r²SCAN run on AlSn₂NbO₆ (#146) finished: net moment = 0.00 μB per atom
r²SCAN run on TiV₂C₃ (#164), (01-12) facet finished: work function = 4.08 eV
r²SCAN run on Ac4Si3 (I-43d) finished: density = 7.11 g/cm³, energy above competing phases = -41 meV/atom, cohesive energy = 4.67 eV/atom, states at Fermi level = 0.01 per eV per atom
r2SCAN+U run on CaMnSi₂O₆ (#15) finished: largest atomic moment = 4.22 μB, magnetisation = 0.00 T, lead of parallel spins over the best other order = -9 meV per magnetic atom
r2SCAN+U run on NiNb₂O₆ (#14), (010) facet finished: surface energy = 1.12 J/m²
r²SCAN run on Ba₃Sr₂In₂Se₆ (#166) finished: volume = 33.0 Å³ per atom
r2SCAN+rVV10 run on RbTlIn₂Se₄ (#125) finished: net moment = 0.00 μB per atom
Boltzmann equation in r2SCAN+rVV10 run on Zn3TeS2 (Cmc21), temperature: 300 finished: mean lattice thermal conductivity at 300 K by the Boltzmann equation in r2SCAN = 14.80 W/(m K), lattice thermal conductivity in r2SCAN with dispersion forces at 300 K in the worst direction = 14.3 W/(m K), ratio of the best direction's lattice thermal conductivity to the worst's at 300 K by the Boltzmann equation in r2SCAN = 1.08, mean width of the phonons, as a share of their frequency, at 300 K by the Boltzmann equation in r2SCAN = 1.39 %, share of the lattice thermal conductivity that is tunnelling between modes at 300 K by the Boltzmann equation in r2SCAN = 0.89 %
Boltzmann equation in r2SCAN run on Ca₁₁Fe₂N₁₀ (#8), temperature: 300 (remark: without scattering by spins) finished: mean lattice thermal conductivity at 300 K by the Boltzmann equation in r2SCAN = 2.97 W/(m K), lattice thermal conductivity in its worst direction at 300 K by the Boltzmann equation in r2SCAN = 2.33 W/(m K), ratio of the best direction's lattice thermal conductivity to the worst's at 300 K by the Boltzmann equation in r2SCAN = 1.69
r²SCAN run on Be₁₆BC₇ (#166) finished: shear modulus = 221 GPa, Young's modulus = 484 GPa
r²SCAN run on Ag2ZnIn7 (I4/mmm) finished: shear modulus = 10 GPa, Young's modulus = 27 GPa
r2SCAN+rVV10 run on ordered BeTe₀.₈Se₀.₂ (#82) finished: volume = 21.2 Å³ per atom
GGA-PBEsol run on KZr₅N₆ (#164) finished: resistivity at 300 K of a square wire 8 nm wide = 40.9 μΩ cm
HSE run on FeCrO₂(OH)₂ (#160) finished: computed least direct gap = 3.34 eV
r²SCAN run on CaPd3B (Pm-3m) finished: energy of formation = -0.56 eV per atom
r²SCAN run on Sc₃Cu₃Sb₄ (#220) finished: electronic permittivity = 29.59, lowest optical vibration at Γ = 83 cm⁻¹, highest vibration at Γ, with the longitudinal shift = 238 cm⁻¹
r2SCAN+rVV10 run on AgBi₂I₇ (#2) finished: density = 5.80 g/cm³, cohesive energy = 2.27 eV/atom
r2SCAN+rVV10 run on Al3Se4 (R-3m) finished: volume = 21.1 Å³ per atom
r2SCAN+rVV10 run on PbMo₄Re₂Se₈ (#2) finished: shear modulus = 41 GPa, Young's modulus = 104 GPa
r2SCAN+rVV10 run on PtSnS₄ (#164), temperature: 300 finished: lattice thermal conductivity in its best direction at 300 K by the Boltzmann equation in r2SCAN = 49.31 W/(m K), mean lattice thermal conductivity with one isotope of each element at 300 K by the Boltzmann equation in r2SCAN = 34.09 W/(m K), share of the heat-carrying phonons' scattering that is by four-phonon collisions at 300 K by the Boltzmann equation in r2SCAN = 4.0 %, free path beyond which half of the heat is carried at 300 K by the Boltzmann equation in r2SCAN = 127.3 nm, lattice thermal conductivity along a at 300 K by the Boltzmann equation in r2SCAN = 49.31 W/(m K), lattice thermal conductivity along b at 300 K by the Boltzmann equation in r2SCAN = 49.31 W/(m K)
r2SCAN+rVV10 run on ordered RbBr₀.₅Cl₂.₅ (#31), (010) facet finished: surface energy = 0.21 J/m²
derived from AMSET without the carriers' screening of phonons (r2SCAN's bands fitted to HSE06's, with spin-orbit coupling), and from the phonons' Boltzmann equation (r2SCAN+rVV10) run on GaAl2Sb3 (Cc) finished: peak figure of merit with holes at 600 K for the lattice scaled from 300 K = 0.11
GGA-PBEsol run on W₂ReTc (#225), (111) facet finished: surface energy = 3.37 J/m²
Boltzmann equation in r2SCAN+rVV10 run on CuMgHg₂GaTe₅ (#20), temperature: 300 finished: mean lattice thermal conductivity at 300 K by the Boltzmann equation in r2SCAN = 0.62 W/(m K), lattice thermal conductivity in its worst direction at 300 K by the Boltzmann equation in r2SCAN = 0.35 W/(m K), ratio of the best direction's lattice thermal conductivity to the worst's at 300 K by the Boltzmann equation in r2SCAN = 2.19, mean width of the phonons, as a share of their frequency, in r2SCAN with dispersion forces at 300 K = 4.5 %, share of the lattice thermal conductivity that is tunnelling between modes at 300 K by the Boltzmann equation in r2SCAN = 18.75 %
G₀W₀@r2SCAN run on PbNb2O6 (C2/c) finished: complexity factor of the holes by G0W0 = 3.5, assured complexity factor of the holes by G0W0 = 3.3, assured density-of-states mass of the holes by G0W0 = 5.18 mₑ
r²SCAN run on Ra2Sn (Fm-3m), (111) surface finished: surface energy = 0.30 J/m²
r²SCAN run on HfO2 (Pbcn) finished: density = 9.51 g/cm³, energy above competing phases = 27 meV/atom, cohesive energy = 7.79 eV/atom [expt.: HfO2 (phase not stated): cohesive energy = 7.98 eV per atom (atomization enthalpy at 298 K, from measured heats, thermochemical cycle); HfO2 (tetragonal, P42/nmc): density = 10.1 g/cm³]
r²SCAN run on ReBO₄ (#141) finished: shear modulus = 94 GPa, Young's modulus = 253 GPa
Boltzmann equation in PBEsol run on SiO₂ (#122), temperature: 600 finished: mean lattice thermal conductivity at 600 K by the Boltzmann equation in PBEsol = 4.06 W/(m K), lattice thermal conductivity in its worst direction at 600 K by the Boltzmann equation in PBEsol = 4.05 W/(m K), ratio of the best direction's lattice thermal conductivity to the worst's at 600 K by the Boltzmann equation in PBEsol = 1.00, mean width of the phonons, as a share of their frequency, at 600 K by the Boltzmann equation in PBEsol = 6.80 %, share of the lattice thermal conductivity that is tunnelling between modes at 600 K by the Boltzmann equation in PBEsol = 19.00 %
r²SCAN run on TiNb₂C₃ (#139) finished: density = 6.84 g/cm³, energy above competing phases = 7 meV/atom, cohesive energy = 7.51 eV/atom, states at Fermi level = 0.32 per eV per atom
r2SCAN+rVV10 run on Ti₃S₄ (#164), (0001) facet finished: work function = 5.59 eV
r²SCAN run on TiN₃ (#123) finished: density = 3.34 g/cm³, energy above competing phases = 246 meV/atom, cohesive energy = 5.52 eV/atom, states at Fermi level = 0.38 per eV per atom